{"formula": "Sn₅C₂Ge₃", "sg": "No. 8", "xc": "PBEsol", "remark": "without LO-TO splitting", "highest Γ-point phonon frequency [cm^-1]": 557}
{"formula": "FePd₃", "sg": "No. 123", "xc": "PBEsol", "density [g/cm3]": 11.13, "average nearest-neighbor distance [Å]": 2.701, "a [Å]": 3.836, "unit-cell parameter c [Å]": 3.803, "mean distance between the palladium site and the 12 closest atoms [Å]": 2.705}